Simulation summary

Q: What does an optimally tuned hybrid (PBE-based) give for cubic Cs$_2$Ge$_2$Se$_5$ [P$\bar{4}$3m]?
A: The tuned fraction of short-range exact exchange is 39.3 % and the mean-square spread of the Wannier orbital chosen for optimal tuning is 2.57 Å².

Q: What does an optimally tuned hybrid (PBE-based) give for La3BiS3 [P213]?
A: The tuned fraction of short-range exact exchange is 23.7 % and the mean-square spread of the Wannier orbital chosen for optimal tuning is 5.45 Å².

Q: What does an optimally tuned hybrid (PBE-based) give for monoclinic TaO(AsO$_4$) [C2/c]?
A: The tuned fraction of short-range exact exchange is 24.1 % and the mean-square spread of the Wannier orbital chosen for optimal tuning is 1.13 Å².

Task: estimate the an optimally tuned hybrid (PBE-based) result for tetragonal Ba$_6$In$_2$O$_8$(O$_2$) [I4/m].
Answer: tuned fraction of short-range exact exchange 33.0 % and mean-square spread of the Wannier orbital chosen for optimal tuning 1.78 Å²

Q: What does an optimally tuned hybrid (PBE-based) give for trigonal Li$_2$PbS$_2$ [P$\bar{3}$m1]?
A: The tuned fraction of short-range exact exchange is 26.5 % and the mean-square spread of the Wannier orbital chosen for optimal tuning is 3.29 Å².

Q: What does an optimally tuned hybrid (PBE-based) give for CsGaSe$_2$-mC16?
A: The tuned fraction of short-range exact exchange is 34.2 % and the mean-square spread of the Wannier orbital chosen for optimal tuning is 2.68 Å².

Task: estimate the an optimally tuned hybrid (PBE-based) result for weberite-type La$_3$NbO$_7$ [Pnma].
Answer: tuned fraction of short-range exact exchange 24.7 % and mean-square spread of the Wannier orbital chosen for optimal tuning 1.57 Å²

Task: estimate the an optimally tuned hybrid (PBE-based) result for monoclinic Cu$_3$Mg$_2$SbO$_6$ [C2/m].
Answer: tuned fraction of short-range exact exchange 26.6 % and mean-square spread of the Wannier orbital chosen for optimal tuning 1.06 Å²

Q: What does an optimally tuned hybrid (PBE-based) give for α-Ga$_2$O$_3$?
A: The tuned fraction of short-range exact exchange is 25.2 % and the mean-square spread of the Wannier orbital chosen for optimal tuning is 1.19 Å².

Q: What does an optimally tuned hybrid (PBE-based) give for trigonal Tl$_6$W$_2$TeO$_{18}$ [P321]?
A: The tuned fraction of short-range exact exchange is 17.4 % and the mean-square spread of the Wannier orbital chosen for optimal tuning is 1.14 Å².

Q: What does an optimally tuned hybrid (PBE-based) give for spinel Y$_2$CdS$_4$?
A: The tuned fraction of short-range exact exchange is 33.5 % and the mean-square spread of the Wannier orbital chosen for optimal tuning is 2.23 Å².

Task: estimate the an optimally tuned hybrid (PBE-based) result for cubic BaSnO3 [Pm-3m].
Answer: tuned fraction of short-range exact exchange 24.9 % and mean-square spread of the Wannier orbital chosen for optimal tuning 1.00 Å²

Task: estimate the an optimally tuned hybrid (PBE-based) result for tetragonal KLiAgSbS$_4$ [I$\bar{4}$].
Answer: tuned fraction of short-range exact exchange 29.8 % and mean-square spread of the Wannier orbital chosen for optimal tuning 1.98 Å²

Q: What does an optimally tuned hybrid (PBE-based) give for tetragonal AgAlTe$_2$ [I$\bar{4}$2d]?
A: The tuned fraction of short-range exact exchange is 34.7 % and the mean-square spread of the Wannier orbital chosen for optimal tuning is 3.11 Å².

Q: What does an optimally tuned hybrid (PBE-based) give for tetragonal ZnCl$_2$ [P4$_2$/mnm]?
A: The tuned fraction of short-range exact exchange is 41.3 % and the mean-square spread of the Wannier orbital chosen for optimal tuning is 1.27 Å².

Q: What does an optimally tuned hybrid (PBE-based) give for Cs2LiAlAs2 [Ibam]?
A: The tuned fraction of short-range exact exchange is 28.6 % and the mean-square spread of the Wannier orbital chosen for optimal tuning is 4.10 Å².